UCoP2 (space group P4/nmm), +3% uniaxial strain along [001], other dimensions held; DFT-PBEsol; net moment 0.53 μB per atom
Ni-Cu-In compound Ni<sub>3</sub>CuIn<sub>2</sub> (space group P3m1), keeping the Au<sub>3</sub>CuIn<sub>2</sub> lattice; HISS (remark: doubtful: a control may not isolate what it is meant to, or may not be quite as described); net moment 0.22 μB per atom